DFT-r2SCAN run on ScZrZn2 [P4/mmm, no. 123] finished: number of electrons in occupied 3d states per Sc atom = 2.1, normalized first moment of the occupied Sc 3d projected density of states about E_F = -1.56 eV, number of electrons in occupied 4d states per Zr atom = 3.5, normalized first moment of the occupied Zr 4d projected density of states about E_F = -1.53 eV, number of electrons in occupied 3d states per Zn atom = 9.9, normalized first moment of the occupied Zn 3d projected density of states about E_F = -7.16 eV
DFT-r2SCAN run on MoPd [Pmma, no. 51] finished: number of electrons in occupied 4d states per Mo atom = 5.2, normalized first moment of the occupied Mo 4d projected density of states about E_F = -2.47 eV, number of electrons in occupied 4d states per Pd atom = 9.1, normalized first moment of the occupied Pd 4d projected density of states about E_F = -3.85 eV
r²SCAN+rVV10 run on UHBr2 [P63/mmc] finished: number of electrons in occupied 6d states per U atom = 2.0, number of electrons in occupied 5f states per U atom = 3.2, barycentre of the filled part of the U 5f band referenced to the valence band edge E_v = -0.40 eV, number of electrons in occupied 1s states per H atom = 1.1, barycentre of the filled part of the H 1s band referenced to the valence band edge E_v = -4.53 eV, number of electrons in occupied 4p states per Br atom = 5.2
DFT-r2SCAN run on CaRh3Ge6 [Cmcm, no. 63] finished: number of electrons in occupied 4d states per Rh atom = 8.4, normalized first moment of the occupied Rh 4d projected density of states about E_F = -3.36 eV, number of electrons in occupied 4s states per Ge atom = 1.5, normalized first moment of the occupied Ge 4s projected density of states about E_F = -8.78 eV, number of electrons in occupied 4p states per Ge atom = 2.7, normalized first moment of the occupied Ge 4p projected density of states about E_F = -3.57 eV
r²SCAN+rVV10 run on Ba2Ca2Sb2F [I4/mmm, no. 139] finished: number of electrons in occupied 5p states per Ba atom = 6.0, normalized first moment of the occupied Ba 5p projected density of states about E_F = -14.51 eV, number of electrons in occupied 5s states per Sb atom = 1.8, normalized first moment of the occupied Sb 5s projected density of states about E_F = -9.45 eV, number of electrons in occupied 5p states per Sb atom = 4.9, normalized first moment of the occupied Sb 5p projected density of states about E_F = -2.61 eV
DFT-r2SCAN run on Y2NiIrSi4 [Amm2] finished: number of electrons in occupied 4d states per Y atom = 2.2, normalized first moment of the occupied Y 4d projected density of states about E_F = -2.86 eV, number of electrons in occupied 3d states per Ni atom = 8.9, normalized first moment of the occupied Ni 3d projected density of states about E_F = -2.64 eV, number of electrons in occupied 5d states per Ir atom = 8.2, normalized first moment of the occupied Ir 5d projected density of states about E_F = -3.65 eV
r²SCAN+U run on LiCuNpO4 [Imma, no. 74] finished: number of electrons in occupied 3d states per Cu atom = 9.6, normalized first moment of the occupied Cu 3d projected density of states about E_F = -1.66 eV, number of electrons in occupied 6d states per Np atom = 1.7, normalized first moment of the occupied Np 6d projected density of states about E_F = -5.43 eV, number of electrons in occupied 5f states per Np atom = 3.7, normalized first moment of the occupied Np 5f projected density of states about E_F = -3.09 eV
DFT-r2SCAN run on TiRuIrPt [Pmmm, no. 47] finished: number of electrons in occupied 3d states per Ti atom = 2.8, normalized first moment of the occupied Ti 3d projected density of states about E_F = -2.46 eV, number of electrons in occupied 4d states per Ru atom = 7.3, normalized first moment of the occupied Ru 4d projected density of states about E_F = -2.51 eV, number of electrons in occupied 5d states per Ir atom = 7.9, normalized first moment of the occupied Ir 5d projected density of states about E_F = -3.20 eV
DFT-r2SCAN run on HfPdIn [P-62c, no. 190] finished: number of electrons in occupied 5d states per Hf atom = 2.9, normalized first moment of the occupied Hf 5d projected density of states about E_F = -2.36 eV, number of electrons in occupied 4d states per Pd atom = 9.2, normalized first moment of the occupied Pd 4d projected density of states about E_F = -3.87 eV, number of electrons in occupied 5s states per In atom = 1.1, normalized first moment of the occupied In 5s projected density of states about E_F = -6.38 eV
r²SCAN+U run on K2Co3V2O8(OH)2 [C2/m] finished: number of electrons in occupied 3p states per K atom = 6.0, barycentre of the filled part of the K 3p band referenced to the valence band edge E_v = -12.15 eV, number of electrons in occupied 3d states per Co atom = 7.2, barycentre of the filled part of the Co 3d band referenced to the valence band edge E_v = -2.44 eV, number of electrons in occupied 3d states per V atom = 2.9, barycentre of the filled part of the V 3d band referenced to the valence band edge E_v = -3.81 eV
r²SCAN+rVV10 run on Eu3SnI8 [R-3m, no. 166] finished: number of electrons in occupied 5p states per I atom = 5.3, barycentre of the filled part of the I 5p band referenced to the valence band edge E_v = -3.80 eV
r²SCAN+rVV10 run on RbHgSbSe3 [P2_1/c, no. 14] finished: number of electrons in occupied 5p states per Sb atom = 2.6, number of electrons in occupied 4p states per Se atom = 4.8, barycentre of the filled part of the Se 4p band referenced to the valence band edge E_v = -2.00 eV
DFT-r2SCAN run on RbNaV2O6 [C2/c] finished: number of electrons in occupied 4p states per Rb atom = 6.0, barycentre of the filled part of the Rb 4p band referenced to the valence band edge E_v = -7.91 eV, number of electrons in occupied 3d states per V atom = 3.0, barycentre of the filled part of the V 3d band referenced to the valence band edge E_v = -2.70 eV, number of electrons in occupied 2p states per O atom = 4.8, barycentre of the filled part of the O 2p band referenced to the valence band edge E_v = -1.70 eV
DFT-r2SCAN run on V2S3 [P21/c] finished: number of electrons in occupied 3d states per V atom = 3.7, normalized first moment of the occupied V 3d projected density of states about E_F = -2.17 eV, number of electrons in occupied 3p states per S atom = 4.6, normalized first moment of the occupied S 3p projected density of states about E_F = -3.63 eV
DFT-r2SCAN run on Hf2CAs [P6_3/mmc, no. 194] finished: number of electrons in occupied 5d states per Hf atom = 2.9, number of electrons in occupied 2p states per C atom = 3.4, normalized first moment of the occupied C 2p projected density of states about E_F = -3.44 eV, number of electrons in occupied 4s states per As atom = 1.5, normalized first moment of the occupied As 4s projected density of states about E_F = -11.27 eV, number of electrons in occupied 4p states per As atom = 3.8
DFT-r2SCAN run on TbDySi2O7 [C2, no. 5] finished: number of electrons in occupied 5d states per Tb atom = 1.1, barycentre of the filled part of the Tb 5d band referenced to the valence band edge E_v = -2.71 eV, number of electrons in occupied 5d states per Dy atom = 1.1, barycentre of the filled part of the Dy 5d band referenced to the valence band edge E_v = -2.72 eV, number of electrons in occupied 3p states per Si atom = 0.9, barycentre of the filled part of the Si 3p band referenced to the valence band edge E_v = -3.86 eV
DFT-r2SCAN run on Sc2RhCu [Fm-3m, no. 225] finished: number of electrons in occupied 3d states per Sc atom = 1.9, normalized first moment of the occupied Sc 3d projected density of states about E_F = -2.27 eV, number of electrons in occupied 4d states per Rh atom = 8.4, normalized first moment of the occupied Rh 4d projected density of states about E_F = -2.80 eV, number of electrons in occupied 3d states per Cu atom = 9.7, normalized first moment of the occupied Cu 3d projected density of states about E_F = -3.42 eV
DFT-r2SCAN run on La4Mg [I4/mmm, no. 139] finished: number of electrons in occupied 5d states per La atom = 2.4, normalized first moment of the occupied La 5d projected density of states about E_F = -0.94 eV, number of electrons in occupied 4f states per La atom = 0.1, normalized first moment of the occupied La 4f projected density of states about E_F = -0.64 eV
r²SCAN+rVV10 run on Ca8AuBi5 [I-4, no. 82] finished: number of electrons in occupied 5d states per Au atom = 9.9, barycentre of the filled part of the Au 5d band referenced to the valence band edge E_v = -4.24 eV, number of electrons in occupied 6s states per Bi atom = 1.8, barycentre of the filled part of the Bi 6s band referenced to the valence band edge E_v = -10.12 eV, number of electrons in occupied 6p states per Bi atom = 4.9, barycentre of the filled part of the Bi 6p band referenced to the valence band edge E_v = -1.52 eV
DFT-r2SCAN run on Cs4Rb2Zn2O5 [C2/m, no. 12] finished: number of electrons in occupied 5p states per Cs atom = 5.9, barycentre of the filled part of the Cs 5p band referenced to the valence band edge E_v = -8.52 eV, number of electrons in occupied 4p states per Rb atom = 6.0, barycentre of the filled part of the Rb 4p band referenced to the valence band edge E_v = -10.76 eV, number of electrons in occupied 3d states per Zn atom = 9.9, barycentre of the filled part of the Zn 3d band referenced to the valence band edge E_v = -5.10 eV
DFT-r2SCAN run on Sr2NiGa2 [C2/m] finished: number of electrons in occupied 3d states per Ni atom = 9.0, normalized first moment of the occupied Ni 3d projected density of states about E_F = -1.64 eV, number of electrons in occupied 4s states per Ga atom = 1.5, normalized first moment of the occupied Ga 4s projected density of states about E_F = -5.98 eV, number of electrons in occupied 4p states per Ga atom = 2.7, normalized first moment of the occupied Ga 4p projected density of states about E_F = -1.73 eV
DFT-r2SCAN run on RhCuGa6 [Cmmm] finished: number of electrons in occupied 4d states per Rh atom = 8.4, normalized first moment of the occupied Rh 4d projected density of states about E_F = -3.13 eV, number of electrons in occupied 3d states per Cu atom = 9.6, normalized first moment of the occupied Cu 3d projected density of states about E_F = -3.95 eV, number of electrons in occupied 4s states per Ga atom = 1.1, normalized first moment of the occupied Ga 4s projected density of states about E_F = -6.46 eV
DFT-r2SCAN run on Dy5Ni2In4 [Pbam, no. 55] finished: number of electrons in occupied 5p states per In atom = 2.3, normalized first moment of the occupied In 5p projected density of states about E_F = -2.21 eV
DFT-r2SCAN run on Fr3Rh2H9 [P63/mmc] finished: number of electrons in occupied 4d states per Rh atom = 8.3, barycentre of the filled part of the Rh 4d band referenced to the valence band edge E_v = -1.62 eV, number of electrons in occupied 1s states per H atom = 1.2, barycentre of the filled part of the H 1s band referenced to the valence band edge E_v = -2.79 eV